When Be2Mg3P2S2 (No. 164) is calculated with HSE06+D3, the net magnetic moment μ is 0.00 μ_B/atom.
We ran r2SCAN on LaY2Zr6N9 (I4/mmm) and found that its V/N is 13.3 A^3/atom.
When VTiO3 (No. 33) is calculated with r2SCAN+U with independent particles and r2SCAN+U's gap, at long wavelengths, the Δn(ω→0) in the IPA is 0.165 and the zero-frequency IPA refractive index n(0) is 2.81.
When Ca6CSb2O(110) (No. 225) is calculated with r2SCAN, the VBM depth below vacuum is 2.22 eV.
When magnesium scandium sulfide (No. 227) is calculated with r2SCAN, quasi-harmonic to first order, the direction-averaged linear expansion coefficient α_L(300 K) computed with the r2SCAN functional is 7.4 ppm/°C, the average linear thermal expansion coefficient from 300 to 1000 K calculated with r2SCAN is 8.3 ppm/°C, the mode-averaged Grüneisen parameter at 300 K calculated with the r²SCAN functional is 0.98 and the constant-volume thermal pressure coefficient at 300 K from the r2SCAN functional is 1.66 MPa/K.
We ran vdW-DF-cx on PtSeS (No. 160) and found that its net magnetic moment μ is 0.00 μ_B/atom.
We ran r2SCAN on WTiC2(10-14) (No. 166) and found that its electron work function is 4.07 eV.
We ran r2SCAN on Nb3ScO6 (No. 182) and found that its density is 5.87 g/cc, its energy relative to competing phases is -42 meV atom⁻¹ and its crystal binding energy relative to isolated atoms is 6.98 eV atom⁻¹.
We ran the Boltzmann equation for a metal (r2SCAN, scaled by Ziman's formula, with PBEsol's spin-orbit correction) on Ta3Sb (Pm-3n) (spin-orbit: if heavy) and found that its ρ_ph(77 K) from Ziman's formula (r2SCAN, with any SOC correction) is 17.23 μΩ-cm.
When Sc5O4 (No. 87) is calculated with r2SCAN, the net magnetic moment μ is 0.00 μ_B/atom.
As measured, CaTe (Fm-3m) has a density of 4.33 g/cm³ (B1) and a cohesive energy of 662 kJ/mol, or 3.43 eV per atom (heats of formation). We ran r2SCAN on rock-salt CaTe (Fm-3m) and found that its density is 4.29 g/cc, its energy relative to competing phases is -1006 meV atom⁻¹ and its crystal binding energy relative to isolated atoms is 4.10 eV atom⁻¹.
When TiPbSr2O6 (No. 14) is calculated with HSE06, the calculated direct band gap is 3.42 eV.
We ran r2SCAN+rVV10 on Na2N (No. 139) and found that its formation energy is -0.04 eV atom⁻¹.
We ran HSE06 on indium monoiodide (No. 225) and found that its calculated band gap is 1.73 eV.
When HgMgSb4 (No. 22) is calculated with HSE06, the calculated direct band gap is 0.69 eV.
We ran r2SCAN+rVV10, without spin-orbit coupling, over all directions on In5ScSe3S6 (No. 185) and found that its effective mass of electrons is 0.49 m0.
When NiMgO2 (No. 141) (temperature: 300) is calculated with Boltzmann equation in r2SCAN+U (remark: without scattering by spins), the average κ_lat (r2SCAN+U, 300 K) is 37.7 W/m·K, the smallest principal value of the lattice thermal conductivity tensor at 300 K from the Boltzmann transport equation with r²SCAN+U is 35.42 W/m·K and the lattice thermal conductivity anisotropy κ_max/κ_min at 300 K (r2SCAN+U, BTE) is 1.10.
We ran Boltzmann equation in r2SCAN on AlFeN2 (No. 115) (remark: without scattering by spins) and found that its κ_L anisotropy (max/min) at 300 K from the r²SCAN phonon BTE is 1.23, its smallest principal value of the lattice thermal conductivity tensor at 300 K from the Boltzmann transport equation with r²SCAN is 83.67 W/m·K and its r2SCAN BTE lattice thermal conductivity at 300 K, averaged over x, y and z is 96.43 W/m·K.
When braggite (Pt3PdS4) is calculated with r2SCAN, the formation energy is -0.50 eV atom⁻¹.
When Al2CdGeP4 (No. 121) (temperature: 300, mass of: Ge, mass: 28.1) is calculated with Boltzmann equation in r2SCAN, with Ge's mass set to 28.1, the average lattice thermal conductivity at 300 K (BTE, r2SCAN) with the atomic mass of one element changed is 21.48 W/m·K, the r2SCAN Boltzmann-transport lattice thermal conductivity κ_l along the best-conducting direction at 300 K after mass substitution on one element is 21.82 W/m·K, the lattice thermal conductivity along the least conductive direction at 300 K (BTE, r2SCAN, one element's atomic mass modified) is 20.81 W/m·K, the κ_L,max/κ_L,min at 300 K (r²SCAN, BTE, mass of one element modified) is 1.05, the isotopically pure average lattice thermal conductivity at 300 K (r2SCAN, BTE, one element's mass changed) is 22.00 W/m·K and the mean fractional linewidth ⟨Γ/ω⟩ at T = 300 K from the phonon BTE (r2SCAN, one element assigned a different mass) is 0.52 %.
When thallium bismuth diselenide (No. 166) is calculated with HSEsol, the calculated band gap is 0.39 eV.
We ran r2SCAN on HfSc3N4 (No. 221) and found that its formation energy is -2.17 eV atom⁻¹.
We ran r2SCAN on Ag3Li2 (No. 139) and found that its net magnetic moment μ is 0.00 μ_B/atom.
We ran r2SCAN on GaAgTeS (No. 24) and found that its density is 5.45 g/cc, its energy relative to competing phases is 36 meV atom⁻¹ and its crystal binding energy relative to isolated atoms is 3.18 eV atom⁻¹.
When Si12BC11 (No. 156) is calculated with r2SCAN, the formation energy is -0.20 eV atom⁻¹.
When HgCaPo2 (No. 166) is calculated with r2SCAN+rVV10, the net magnetic moment μ is 0.00 μ_B/atom.
When PtBa4P2 (No. 122) is calculated with HSE06, the calculated direct band gap is 1.21 eV.
When KMnZrF7 (C2/m) is calculated with r2SCAN+U+rVV10 (remark: the magnetic order is undecided), the largest atomic magnetic moment is 4.27 μ_B, the magnetization is 0.00 T and the E(lowest non-FM order) − E(FM) is 0.0 meV per magnetic atom.
We ran strained cells' levels (r2SCAN, without spin-orbit coupling) on Ca6CBi2 (No. 225) (temperature: 900, bands: hse06, carriers: holes, doping: 19) and found that its valence-band deformation potential is 1.5 eV.
We ran r2SCAN on half-Heusler SnAuY (No. 216) and found that its bulk modulus B is 89 GPa.
When BiMg4CaSrSb3 (No. 11) is calculated with r2SCAN, the modulus of rigidity is 18 GPa and the elastic modulus (E) is 47 GPa.
We ran PBEsol, on the structure from r2SCAN+U on TiMnGeO5 (No. 2) and found that its PBEsol high-frequency dielectric constant is 5.58.